First-principles data

Q: What does r²SCAN give for F at an interstitial site in low-density amorphous InGaZnO4, ρ = 5.24 g cm⁻³ (site where it relaxes to a fluoride ion in the -1 charge state, d(F–Zn) = 2.21 Å, d(F–In) = 2.22, 2.63 Å, EF = EC, μ_F = ½E(F2)) (remark: a learned potential made the glass; not checked against measurements; one site in one model)?
A: The formation energy (charge -1) is -3.55 eV.

Q: What does rev-vdW-DF2 give for SiH2Cl adsorbed on Si/Ti-terminated Ti5Si3(0001) (remark: this method missed its lab check; the program warned about an electronic state)?
A: The formation energy (against SiH4(g), HCl(g) and H2(g)) is -3.14 eV.

Task: estimate the r²SCAN result for H interstitial near SiO2 on both polar faces of GaN (0.1 Å into the amorphous SiO2 from interface 2, the N face, (000-1), of GaN against SiO2, bonded to 1 N at charge +1, bonded to 1 Si at charge -1, Fermi level at the VBM of GaN, against H2 molecules) (remark: one site in one model; not checked against measurements).
Answer: formation energy (charge +1) -2.02 eV and formation energy (charge -1) 3.51 eV

Q: What does rev-vdW-DF2 give for cyclo-CH2CH2CH2CHCHCH adsorbed on Ni(111) (remark: this method missed its lab check)?
A: The formation energy (against CH4(g) and H2(g)) is 4.31 eV.

Task: estimate the optB88-vdW//rev-vdW-DF2 result for cyclo[C(CH(CH2)(CH3))CHCHC(CH3)CHCH] adsorbed on Ru(10-15) (remark: the same calculation in rev-vdW-DF2 missed its lab check).
Answer: formation energy (against CH4(g) and H2(g)) 6.02 eV

Task: estimate the r2SCAN+rVV10//rev-vdW-DF2 result for CH2C(ads) on CoAl(110) with Al/Co termination (remark: the same calculation in rev-vdW-DF2 missed its lab check; the slab's lower magnetic state isn't used).
Answer: formation energy (against CH4(g) and H2(g)) 1.79 eV

Task: estimate the optB88-vdW//rev-vdW-DF2 result for MoCl2/β-Mo2N(001) (mixed Mo/N termination) (remark: the same calculation in rev-vdW-DF2 missed its lab check).
Answer: formation energy (against Mo(s), HCl(g) and H2(g)) -2.85 eV

Q: What does RPBE//rev-vdW-DF2 give for adsorbed CH3CH2CH2CH on Si-terminated C54-TiSi2(111) (remark: the same calculation in rev-vdW-DF2 missed its lab check)?
A: The formation energy (against CH4(g) and H2(g)) is 3.93 eV.

Task: estimate the r2SCAN+rVV10//rev-vdW-DF2 result for H* on Cl-precovered, Si-terminated tetragonal MoSi2(112) (8.1 Cl/nm²) (surface cell area 1.24 nm²) (remark: the same calculation in rev-vdW-DF2 missed its lab check on clean surfaces; the surface itself rearranges; the layer has a lower arrangement that the search missed; may include a further rebuilding of the surface).
Answer: formation energy (against H2(g)) -0.29 eV and change in adsorption energy from the clean surface (positive if weaker) 0.34 eV

Task: estimate the RPBE//rev-vdW-DF2 result for the O adatom on acetylacetonate-covered Rh(111) (1.9 ligands nm⁻²) (1.57 nm² cell, acac: acetylacetonate) (remark: the same calculation in rev-vdW-DF2 missed its lab check on clean surfaces).
Answer: formation energy (against H2O(g) and H2(g)) 0.74 eV

Task: estimate the r2SCAN+rVV10//rev-vdW-DF2 result for O-precovered Mo(110) (6.2 O per nm²) with adsorbed MoI (surface cell area 1.12 nm²) (remark: the same calculation in rev-vdW-DF2 missed its lab check on clean surfaces).
Answer: formation energy (against Mo(s), HI(g) and H2(g)) -0.31 eV

Q: What does r2SCAN+rVV10//rev-vdW-DF2 give for CH2CNCH2 adsorbed on Al-terminated θ-CuAl2(001) (remark: the same calculation in rev-vdW-DF2 missed its lab check; the surface itself rearranges)?
A: The formation energy (against CH4(g), NH3(g) and H2(g)) is 3.16 eV.